{"formula": "H4MgCdO4", "case": "free-standing 2D crystal, +4% biaxial strain in its plane", "xc": "PBE", "effective mass of electrons [m0]": 0.48}
{"formula": "Sc2Ge2Te5", "sg": "P-3m1", "case": "+2.4% biaxial strain in the (0001) plane, other dimensions held", "xc": "rev-vdW-DF2", "E_strained − E_unstrained [meV/atom]": 9.019, "half-trace of the in-plane stress tensor (compression negative) [GPa]": 2.064}
{"formula": "Sr2AlNbO6", "sg": "P4/mmm", "xc": "HSE06", "calculated direct gap Eg,dir [eV]": 2.378}
{"formula": "TiSiC2", "sg": "P-6m2", "xc": "rev-vdW-DF2", "stiffness matrix element C33 [GPa]": 182.4, "stiffness matrix element C44 [GPa]": 80.18, "Poisson's ratio νH in the Hill approximation": 0.355}
{"formula": "Zr4MnP", "sg": "#124", "xc": "PBE", "magnetic moment per atom [μB per atom]": 0.00}
{"formula": "BaSrRu2O6", "sg": "P4/mmm", "case": "-1% biaxial strain in the (100) plane", "xc": "PBEsol", "remark": "doubtful", "magnetic moment per atom [μB per atom]": 0.32}
{"formula": "MnPdNiIn", "sg": "#216", "xc": "revTPSS", "magnetic moment per atom [μB per atom]": 1.07}
{"formula": "Na3AlP2", "sg": "#15", "case": "-1.5% biaxial strain in the (001) plane", "xc": "LDA", "remark": "doubtful", "effective mass of electrons [m0]": 0.21}